DFT results

Compound  Case  Theory  Remark  Elastic constant C11 [GPa]  Elastic constant C12 [GPa]  Elastic constant C13 [GPa]  Elastic constant C33 [GPa]  Elastic constant C44 [GPa]
wurtzite AlN with Zn on 6.25% of the cation sites and compensating vacancies on 2.08% of the N sites  zero stress, one Al45Zn3N47 special quasirandom structure (SQS), single-domain  r2SCAN+rVV10  not checked against measurements  374  136  106  351  110